In6WO12 (space group R-3), window: 50 120 by r²SCAN => strongest IR peak position (50–120 cm⁻¹) 93 cm⁻¹, IR intensity of the strongest mode between 50 and 120 cm⁻¹ 1610 km/mol per formula unit, ΣI_IR/V (50–120 cm⁻¹) 7.07 km/mol per Å³, fraction of the full-spectrum IR intensity in the strongest line between 50 and 120 cm⁻¹ 9 %, highest Γ-point phonon frequency without LO–TO splitting 819 cm⁻¹